Computed values

crystal; space group; method; remark; result
MgPtTeO₆; #102; r2SCAN; -; "electron occupation of the 2p subshell per oxygen atom 5.0; occupied O 2p band center relative to the valence band maximum -3.70 eV"
CrVO₅; #62; r2SCAN+U; -; "conduction-band effective mass along a 2.1 m₀; me*[010] 5.6 m₀; me*[001] 9.8 m₀"
Ba₃Ru₂Sn₇; #65; r2SCAN; -; electronic DOS at the Fermi energy 0.57 per eV per atom
BaVO₃; #1; r2SCAN+U; -; "ratio of bulk modulus to shear modulus 1.71; compressional wave velocity 5.98 km/s; transverse wave speed cT 3.43 km/s; vm 3.81 km/s; Debye temperature 482 K; minimum lattice contribution to the thermal conductivity 1.3 W/m-K"
Hf₄MnGa₃; #25; r2SCAN; -; "electron occupation of the 4p subshell per gallium atom 2.5; occupied Ga 4p band center relative to the Fermi level -2.72 eV"
RbLaCr₂O₈; #126; r2SCAN; -; "conduction-band effective mass parallel to the ab plane 2.5 m₀; me*[001] 1.7 m₀"
BeBr2·H2O; Cmc21; r2SCAN+rVV10; -; "NN O–H separation 1.02 Å; NN Be–O separation 1.70 Å; NN Be–Br separation 2.11 Å"
Sr₆As₃N; #14; r2SCAN+rVV10; -; "hull distance 64 meV atom⁻¹; cohesive energy 3.75 eV/atom; density ρ 4.18 g/cm³"
LiTlCoF6; P42nm; r2SCAN+U; -; "average Bader volume of Li 3.1 Å^3; average Bader volume of Tl 15.0 Å^3; average Bader volume of Co 9.2 Å^3; average Bader volume of F 14.2 Å^3"
AlTeS₃; #14; r2SCAN+rVV10 shifted to the HSE06 gap; -; "principal refractive index at 589 nm (51° from a) 1.32; refractive index at 589 nm for light polarized along b 2.93; RI at 589 nm (25° from the c axis) 2.94"
LaPt₂GaAl; #129; r2SCAN; elastically unstable; "11 component of the elastic stiffness tensor in Voigt notation 174 GPa; 12 component of the elastic stiffness tensor in Voigt notation 79.8 GPa; 13 component of the elastic stiffness tensor in Voigt notation 116 GPa; 33 component of the elastic stiffness tensor in Voigt notation 162 GPa; 44 component of the elastic stiffness tensor in Voigt notation 33.5 GPa; 66 component of the elastic stiffness tensor in Voigt notation -6.1 GPa"
La6Ru2Ag; C2/m; r2SCAN; -; "imaginary part of the interband dielectric function at 3 eV 14; imaginary part of the interband dielectric function at 5 eV 6.5"